DFT-r2SCAN gives AlBe3LiS5 (Pna21) a D_calc of 2.25 g/cc, an E_hull (compound itself excluded from the hull) of 44 meV atom⁻¹ and an atomization energy per atom of 4.41 eV atom⁻¹.

DFT-r2SCAN gives B2MoNb (Amm2) a formation enthalpy of -0.7 eV atom⁻¹.

derived from perturbation theory for the dielectric response (r2SCAN) predicts that Cl5Li3NbO (Cmmm) has a maximum principal refractive index n_max of 2.06 and a largest principal component of the Born dynamical charge on niobium of 10.24 e.

r2SCAN, of the electrons alone, at long wavelengths gives Lu2S2Te (R-3m) a real part of the refractive index of 2.439 and a Δn of 0.542.

DFT-r2SCAN gives NbBr2F (C2/m) an energy width ΔE of the transparent range above the lowest plasmon resonance of 3.14 eV, a hyperbolic bandwidth of 1.11 eV, a C* of 15, a L* of 39, a redness (a*) of -1 and a CIELAB yellow-blue coordinate b* of -15.

r2SCAN+D4 predicts that Br3Cl (Pma2) has a net spin moment of 0.0 Bohr magnetons per atom.

DFT-r2SCAN gives In9Pt13 (C2/m) a net spin moment of 0.0 Bohr magnetons per atom.

r2SCAN+rVV10 gives Ag2Cl6Pt (P-31m) a Cl EFG V_zz of 27.65 10²¹ V/m², a Cl quadrupolar asymmetry parameter η_Q of 0.35, a NQR frequency ν(³⁵Cl) of 27.85 MHz and a C_Q(³⁵Cl) of 54.62 MHz.